Simulation summary

When the second intermediate in the aqueous cleavage of the P-F bond of [PH(O)2-F]⁻ by acid hydrolysis with H3O⁺ (3 further explicit waters, etchant at 1 mol/L, associative path; at this point: adduct) is calculated with B3LYP-D4/C-PCM, the distance between the central P and the leaving F is 1.753 Å.
When gaseous PFBr⁺ (singlet, cation of: bromofluorophosphorus) is calculated with ωB97X-D3(BJ), the P-F internuclear distance is 1.529 Å, the P-Br internuclear distance is 2.070 Å and the Br–P–F interatomic angle is 104 deg.